At the AM05 level, CsPbBr2Cl (P4/mmm) (+2% biaxial strain in the (110) plane) shows an atomic volume of 40.1 Å3/atom.
According to PBEsol+D3(BJ)-ATM, KLaHf2O6 (P4/mmm) (at 6 GPa) has a computed minimum vertical band gap of 3.548 eV.